Zn3MnS4 (P3m1), start: HSE06
functional: DFT (HSE06)
HSE06 starting-point band gap for G0W0: 3.44 eV

CuCr2O4 (I41/amd)
functional: DFT (HSE06)
HSE06 starting-point band gap for G0W0: 2.12 eV

Ca2VO4 (Pbam)
functional: DFT (HSE06)
HSE06 starting-point band gap for G0W0: 3.17 eV

AlCrCl6 (C2)
functional: DFT (HSE06)
HSE06 starting-point band gap for G0W0: 4.08 eV

4H-BaMnO3
functional: DFT (HSE06)
HSE06 starting-point band gap for G0W0: 3.38 eV

Cu(AsF6)F (Imma)
functional: DFT (HSE06)
HSE06 starting-point band gap for G0W0: 4.99 eV

LiNi3O4 (C2/m)
functional: DFT (HSE06)
HSE06 starting-point band gap for G0W0: 1.59 eV

CuMnVO4 (Cmcm)
functional: DFT (HSE06)
HSE06 starting-point band gap for G0W0: 2.58 eV

AgMnF6 (P-1)
functional: DFT (HSE06)
HSE06 starting-point band gap for G0W0: 2.31 eV

ZnCrF5 (C2/c), start: HSE06
functional: DFT (HSE06)
HSE06 starting-point band gap for G0W0: 5.32 eV

GeVO4 (I41md)
functional: DFT (HSE06)
HSE06 starting-point band gap for G0W0: 2.85 eV

NiGaO3 (P-1)
functional: DFT (HSE06)
HSE06 starting-point band gap for G0W0: 2.14 eV